DFT results

## a-InGaZnO₄, reaction Ga-O + H2 → Ga-H + H-O of one molecule with one Ga-O bond, at one 1.89 Å bond picked for a low transition state, with the attacked Ga bonded to 5 O, and the leaving O to 2 Ga and 1 Zn at angles of 96° and 149° to the bond, at the transition state
r2SCAN+rVV10 results
remark: a learned potential made the glass; other bonds change too; reducing the cations instead may be far more favourable; the attacked bond doesn't fully break
imaginary frequency ωi of the unstable mode in an otherwise rigid glass: 445 cm-1
leaving-group distance d(Ga–O_lg) at the attacked Ga: 1.92 angstrom
distance between the attacked Ga and the attacking H of the molecule: 2.59 angstrom
distance between the molecule's attacking and transferred hydrogen atoms: 0.88 angstrom
distance between the leaving-group oxygen and the transferring hydrogen: 1.38 angstrom

## porous OSG (SiCOH) with CH3/Si = 2/3 (Si₂₇C₁₈O₄₅H₅₄ cell), reaction Si-CH3 + H2 → Si-H + CH4 of one molecule with one Si-CH3 bond, saddle-point configuration for scission of one 1.84 Å bond selected as typical, 3 O and 1 C on the attacked Si, 3 H and 1 Si on the outgoing C, whose other bonds start at 111°, 111° and 112° to it
r2SCAN+rVV10 results
remark: the glass is a bond-switching model; other bonds change too
imaginary frequency ωi of the unstable mode in an otherwise rigid glass: 1264 cm-1
leaving-group distance d(Si–C_lg) at the attacked Si: 2.19 angstrom
distance between the attacked Si and the attacking H of the molecule: 1.69 angstrom
distance between the molecule's attacking and transferred hydrogen atoms: 1.13 angstrom
distance between the leaving-group carbon and the transferring hydrogen: 1.36 angstrom

## a-SiC:H (42 at.% H, Si₄₀C₄₄H₆₀), reaction Si-C + H2O → Si-OH + H-C of one molecule with one Si-C bond, at one 1.88 Å bond picked as typical, with the attacked Si bonded to 4 C, and the leaving C to 2 H and 2 Si at angles of 107°, 108° and 111° to the bond, at the transition state
r2SCAN+rVV10 results
remark: the glass is a bond-switching model
imaginary frequency ωi of the unstable mode in an otherwise rigid glass: 832 cm-1
leaving-group distance d(Si–C_lg) at the attacked Si: 2.24 angstrom
distance from the molecule-derived O to the attacked Si site: 2.00 angstrom
internuclear distance r from the transferred H to the O of the attacking molecule: 1.29 angstrom
distance between the leaving-group carbon and the transferring hydrogen: 1.27 angstrom

## amorphous Si₃₆N₂₂C₂₈H₅₄ (SiCN:H, [H] = 39 at.%), reaction Si-H + HCl → Si-Cl + H2 of one molecule with one Si-H bond, at one 1.5 Å bond picked as typical, with the attacked Si bonded to 1 H, 1 N and 2 C, and the leaving H to 1 Si, at the transition state
r2SCAN+rVV10 results
remark: the glass is a bond-switching model
imaginary frequency ωi of the unstable mode in an otherwise rigid glass: 303 cm-1
leaving-group distance d(Si–H_lg) at the attacked Si: 1.90 angstrom
distance from the molecule-derived Cl to the attacked Si site: 2.75 angstrom
internuclear distance r from the transferred H to the Cl of the attacking molecule: 1.97 angstrom
distance d between the departing hydrogen and the hydrogen being transferred: 0.81 angstrom

## amorphous SiOCN network in which 11% of the atoms are hydrogen (simulation cell Si₄₀O₄₀N₁₈C₁₀H₁₄), reaction Si-N + HCl → Si-Cl + H-N of one molecule with one Si-N bond, at one 1.74 Å bond picked as typical, with the attacked Si bonded to 3 O and 1 N, and the leaving N to 1 H and 2 Si at angles of 107° and 139° to the bond, at the transition state
r2SCAN+rVV10 results
remark: the glass is a bond-switching model; the attacked bond doesn't fully break
imaginary frequency ωi of the unstable mode in an otherwise rigid glass: 829 cm-1
leaving-group distance d(Si–N_lg) at the attacked Si: 1.84 angstrom
distance from the molecule-derived Cl to the attacked Si site: 2.78 angstrom
internuclear distance r from the transferred H to the Cl of the attacking molecule: 1.53 angstrom
distance between the leaving-group nitrogen and the transferring hydrogen: 1.39 angstrom

## amorphous Si2N2O, reaction Si-N + HF → Si-F + H-N of one molecule with one Si-N bond, at one 1.75 Å bond picked as typical, with the attacked Si bonded to 1 O and 3 N, and the leaving N to 3 Si at angles of 87° and 134° to the bond, at the transition state
r2SCAN+rVV10 results
remark: a learned potential made the glass; other bonds change too; the highest of 3 saddles
imaginary frequency ωi of the unstable mode in an otherwise rigid glass: 711 cm-1
leaving-group distance d(Si–N_lg) at the attacked Si: 1.80 angstrom
distance from the molecule-derived F to the attacked Si site: 2.57 angstrom
internuclear distance r from the transferred H to the F of the attacking molecule: 1.14 angstrom
distance between the leaving-group nitrogen and the transferring hydrogen: 1.41 angstrom

## amorphous SiBCN network in which 8% of the atoms are hydrogen (simulation cell Si₂₈B₂₄N₅₄C₈H₁₀), reaction B-N + H2O → B-OH + H-N of one molecule with one B-N bond, at one 1.51 Å bond picked as typical, with the attacked B bonded to 2 N and 1 C, and the leaving N to 1 B and 2 Si at angles of 124° and 140° to the bond, at the transition state
r2SCAN+rVV10 results
remark: the glass is a bond-switching model
imaginary frequency ωi of the unstable mode in an otherwise rigid glass: 1195 cm-1
leaving-group distance d(B–N_lg) at the attacked B: 1.88 angstrom
distance from the molecule-derived O to the attacked B site: 1.54 angstrom
internuclear distance r from the transferred H to the O of the attacking molecule: 1.18 angstrom
distance between the leaving-group nitrogen and the transferring hydrogen: 1.33 angstrom

## amorphous fluorinated silicon oxide (SiOF) with 7 at.% fluorine (simulation cell Si₃₆F₈O₆₈), reaction Si-F + HCl → Si-Cl + HF of one molecule with one Si-F bond, at one 1.58 Å bond picked for a low product, with the attacked Si bonded to 1 F and 3 O, and the leaving F to 1 Si, at the transition state
r2SCAN+rVV10 results
remark: the glass is a bond-switching model
imaginary frequency ωi of the unstable mode in an otherwise rigid glass: 378 cm-1
leaving-group distance d(Si–F_lg) at the attacked Si: 1.85 angstrom
distance from the molecule-derived Cl to the attacked Si site: 2.39 angstrom
internuclear distance r from the transferred H to the Cl of the attacking molecule: 1.52 angstrom
distance between the leaving-group fluorine and the transferring hydrogen: 1.16 angstrom

## BSG oxide with a 4:15 B-to-Si atomic ratio (simulation cell Si₃₀B₈O₇₂), reaction B-O + NH3 → B-NH2 + H-O of one molecule with one B-O bond, at the transition state for a representative 1.36 Å B–O bond, attacked B coordinated by 3 O, leaving O by 1 B and 1 Si at 145° to the bond
r2SCAN+rVV10 results
remark: the glass is a bond-switching model
imaginary frequency ωi of the unstable mode in an otherwise rigid glass: 829 cm-1
leaving-group distance d(B–O_lg) at the attacked B: 1.76 angstrom
distance from the molecule-derived N to the attacked B site: 1.53 angstrom
internuclear distance r from the transferred H to the N of the attacking molecule: 1.44 angstrom
distance between the leaving-group oxygen and the transferring hydrogen: 1.10 angstrom

## a-Al₃O₃N, reaction Al-N + H2O → Al-OH + H-N of one molecule with one Al-N bond, at one 1.82 Å bond picked as typical, with the attacked Al bonded to 2 O and 2 N, and the leaving N to 4 Al at angles of 106°, 115° and 127° to the bond, at the transition state
r2SCAN+rVV10 results
remark: a learned potential made the glass; other bonds change too; the attacked bond doesn't fully break
imaginary frequency ωi of the unstable mode in an otherwise rigid glass: 885 cm-1
leaving-group distance d(Al–N_lg) at the attacked Al: 1.86 angstrom
distance from the molecule-derived O to the attacked Al site: 2.47 angstrom
internuclear distance r from the transferred H to the O of the attacking molecule: 1.17 angstrom
distance between the leaving-group nitrogen and the transferring hydrogen: 1.33 angstrom

## amorphous silicon nitride with 20 at.% incorporated H (SiN:H, simulated as Si₄₄N₆₂H₂₆), reaction Si-N + H2 → Si-H + H-N of one molecule with one Si-N bond, activated complex at one 1.75 Å bond selected for a low-lying TS, attacked Si centre with 4 N ligands, departing N linked to 3 Si at 116° and 133° to that bond
r2SCAN+rVV10 results
remark: the glass is a bond-switching model; other bonds change too; the attacked bond doesn't fully break
imaginary frequency ωi of the unstable mode in an otherwise rigid glass: 1228 cm-1
leaving-group distance d(Si–N_lg) at the attacked Si: 1.94 angstrom
distance between the attacked Si and the attacking H of the molecule: 1.65 angstrom
distance between the molecule's attacking and transferred hydrogen atoms: 0.98 angstrom
distance between the leaving-group nitrogen and the transferring hydrogen: 1.42 angstrom

## a-Si₃N₄, reaction Si-N + H2 → Si-H + H-N of one molecule with one Si-N bond, activated complex at one 1.79 Å bond selected for a low-lying TS, attacked Si centre with 4 N ligands, departing N linked to 3 Si at 108° and 123° to that bond
r2SCAN+rVV10 results
remark: a learned potential made the glass; other bonds change too
imaginary frequency ωi of the unstable mode in an otherwise rigid glass: 1155 cm-1
leaving-group distance d(Si–N_lg) at the attacked Si: 2.00 angstrom
distance between the attacked Si and the attacking H of the molecule: 1.64 angstrom
distance between the molecule's attacking and transferred hydrogen atoms: 0.97 angstrom
distance between the leaving-group nitrogen and the transferring hydrogen: 1.40 angstrom

## amorphous GeS2, reaction Ge-S + H2O → Ge-OH + H-S of one molecule with one Ge-S bond, at one 2.26 Å bond picked as typical, with the attacked Ge bonded to 4 S, and the leaving S to 2 Ge at an angle of 82° to the bond, at the transition state
r2SCAN+rVV10 results
remark: a learned potential made the glass
imaginary frequency ωi of the unstable mode in an otherwise rigid glass: 124 cm-1
leaving-group distance d(Ge–S_lg) at the attacked Ge: 2.93 angstrom
distance from the molecule-derived O to the attacked Ge site: 1.97 angstrom
internuclear distance r from the transferred H to the O of the attacking molecule: 1.00 angstrom
distance between the leaving-group sulfur and the transferring hydrogen: 2.06 angstrom

## amorphous SrTiO3, reaction Sr-O + H2O → Sr-OH + H-O of one molecule with one Sr-O bond, at one 2.59 Å bond picked as typical, with the attacked Sr bonded to 7 O, and the leaving O to 1 Ti and 3 Sr at angles of 89°, 97° and 110° to the bond, at the transition state
r2SCAN+rVV10 results
remark: a learned potential made the glass; other bonds change too; the attacked bond doesn't fully break
imaginary frequency ωi of the unstable mode in an otherwise rigid glass: 416 cm-1
leaving-group distance d(Sr–O_lg) at the attacked Sr: 2.89 angstrom
distance from the molecule-derived O to the attacked Sr site: 2.89 angstrom
internuclear distance r from the transferred H to the O of the attacking molecule: 1.23 angstrom
distance between the leaving-group oxygen and the transferring hydrogen: 1.21 angstrom

## organosilicate glass (SiCOH) with one methyl group to three Si (modelled as Si30C10O55H30), reaction Si-CH3 + HF → Si-F + CH4 of one molecule with one Si-CH3 bond, at one 1.83 Å bond picked as typical, with the attacked Si bonded to 3 O and 1 C, and the leaving C to 3 H and 1 Si at angles of 110°, 111° and 112° to the bond, at the transition state
r2SCAN+rVV10 results
remark: the glass is a bond-switching model
imaginary frequency ωi of the unstable mode in an otherwise rigid glass: 695 cm-1
leaving-group distance d(Si–C_lg) at the attacked Si: 2.07 angstrom
distance from the molecule-derived F to the attacked Si site: 1.92 angstrom
internuclear distance r from the transferred H to the F of the attacking molecule: 1.24 angstrom
distance between the leaving-group carbon and the transferring hydrogen: 1.29 angstrom

## amorphous organosilicate dielectric (SiCOH) containing one -CH3 group per silicon atom (simulated as Si₂₂C₂₂O₃₃H₆₆), reaction Si-O + H2O → Si-OH + H-O of one molecule with one Si-O bond, at one 1.65 Å bond picked for a low transition state and for a low product, with the attacked Si bonded to 3 O and 1 C, and the leaving O to 2 Si at an angle of 128° to the bond, at the transition state
r2SCAN+rVV10 results
remark: the glass is a bond-switching model
imaginary frequency ωi of the unstable mode in an otherwise rigid glass: 705 cm-1
leaving-group distance d(Si–O_lg) at the attacked Si: 2.08 angstrom
distance from the molecule-derived O to the attacked Si site: 1.79 angstrom
internuclear distance r from the transferred H to the O of the attacking molecule: 1.12 angstrom
distance between the leaving-group oxygen and the transferring hydrogen: 1.29 angstrom

## a-ZrO₂, reaction Zr-O + NH3 → Zr-NH2 + H-O of one molecule with one Zr-O bond, activated complex at one 2.02 Å bond selected for a low-lying TS, attacked Zr centre with 6 O ligands, departing O linked to 3 Zr at 130° and 132° to that bond
r2SCAN+rVV10 results
remark: a learned potential made the glass; other bonds change too; the attacked bond doesn't fully break
imaginary frequency ωi of the unstable mode in an otherwise rigid glass: 869 cm-1
leaving-group distance d(Zr–O_lg) at the attacked Zr: 2.24 angstrom
distance from the molecule-derived N to the attacked Zr site: 2.46 angstrom
internuclear distance r from the transferred H to the N of the attacking molecule: 1.40 angstrom
distance between the leaving-group oxygen and the transferring hydrogen: 1.17 angstrom

## H-free amorphous silicon oxycarbide with 9 at.% C (Si₄₂C₁₀O₆₄ model), reaction Si-O + HCl → Si-Cl + H-O of one molecule with one Si-O bond, selected typical bond: 1.66 Å, target Si coordination: 3 O and 1 C, leaving O coordination: 2 Si, bond angle at that O: 129°, reported for the transition state
r2SCAN+rVV10 results
remark: the glass is a bond-switching model
imaginary frequency ωi of the unstable mode in an otherwise rigid glass: 84 cm-1
leaving-group distance d(Si–O_lg) at the attacked Si: 1.89 angstrom
distance from the molecule-derived Cl to the attacked Si site: 2.45 angstrom
internuclear distance r from the transferred H to the Cl of the attacking molecule: 1.72 angstrom
distance between the leaving-group oxygen and the transferring hydrogen: 1.04 angstrom

## P-doped silica glass (PSG, atomic P/Si = 1/8, Si₃₂P₄O₇₄ supercell), reaction Si-O + H2 → Si-H + H-O of one molecule with one Si-O bond, at one typical 1.62 Å bond of the attacked SiO4 unit, leaving O shared by 2 Si with a bond angle of 137°, transition-state values
r2SCAN+rVV10 results
remark: the glass is a bond-switching model
imaginary frequency ωi of the unstable mode in an otherwise rigid glass: 1100 cm-1
leaving-group distance d(Si–O_lg) at the attacked Si: 1.92 angstrom
distance between the attacked Si and the attacking H of the molecule: 1.63 angstrom
distance between the molecule's attacking and transferred hydrogen atoms: 1.03 angstrom
distance between the leaving-group oxygen and the transferring hydrogen: 1.19 angstrom

## a-Ta₂O₅, reaction Ta-O + H2 → Ta-H + H-O of one molecule with one Ta-O bond, at the saddle point, for one site chosen for a low-lying TS (bond length 1.92 Å, attacked Ta neighbors: 5 O, leaving O neighbors: 2 Ta, Ta–O–Ta angle: 132°)
r2SCAN+rVV10 results
remark: a learned potential made the glass; reducing the cations instead may be far more favourable; the attacked bond doesn't fully break
imaginary frequency ωi of the unstable mode in an otherwise rigid glass: 932 cm-1
leaving-group distance d(Ta–O_lg) at the attacked Ta: 2.19 angstrom
distance between the attacked Ta and the attacking H of the molecule: 1.89 angstrom
distance between the molecule's attacking and transferred hydrogen atoms: 1.02 angstrom
distance between the leaving-group oxygen and the transferring hydrogen: 1.22 angstrom

## borophosphosilicate glass with three B and two P to 14 Si (modelled as Si28B6P4O75), reaction P=O + HF → P(F)-OH of one molecule with one P=O bond, at one 1.45 Å bond picked as typical, with the attacked P bonded to O at 1.45, O at 1.54, O at 1.57 and O at 1.60 Å, and the double bond's O to 1 P, at the transition state
r2SCAN+rVV10 results
remark: the glass is a bond-switching model; other bonds change too; the highest of 2 saddles
imaginary frequency ωi of the unstable mode in an otherwise rigid glass: 123 cm-1
distance from the attacked P to the double bond's O: 1.50 Å
distance from the molecule-derived F to the attacked P site: 2.60 angstrom
internuclear distance r from the transferred H to the F of the attacking molecule: 1.19 angstrom
distance from the double bond's O to the transferred H: 1.18 Å

## a-Al₂SiO₅, reaction Si-O + H2O → Si-OH + H-O of one molecule with one Si-O bond, at one 1.57 Å bond picked for a low transition state, with the attacked Si bonded to 4 O, and the leaving O to 1 Si and 1 Al at an angle of 147° to the bond, at the transition state
r2SCAN+rVV10 results
remark: a learned potential made the glass; other bonds change too; the attacked bond doesn't fully break
imaginary frequency ωi of the unstable mode in an otherwise rigid glass: 339 cm-1
leaving-group distance d(Si–O_lg) at the attacked Si: 1.67 angstrom
distance from the molecule-derived O to the attacked Si site: 2.49 angstrom
internuclear distance r from the transferred H to the O of the attacking molecule: 2.05 angstrom
distance between the leaving-group oxygen and the transferring hydrogen: 0.99 angstrom

## amorphous Si₄₆N₃₂C₂₆H₂₈ (SiCN:H, [H] = 21 at.%), reaction Si-H + HF → Si-F + H2 of one molecule with one Si-H bond, at one 1.49 Å bond picked as typical, with the attacked Si bonded to H at 1.49, N at 1.81, C at 1.94 and C at 2.13 Å, and the leaving H to 1 Si, at the transition state
r2SCAN+rVV10 results
remark: the glass is a bond-switching model
imaginary frequency ωi of the unstable mode in an otherwise rigid glass: 741 cm-1
leaving-group distance d(Si–H_lg) at the attacked Si: 1.79 angstrom
distance from the molecule-derived F to the attacked Si site: 2.24 angstrom
internuclear distance r from the transferred H to the F of the attacking molecule: 1.21 angstrom
distance d between the departing hydrogen and the hydrogen being transferred: 0.94 angstrom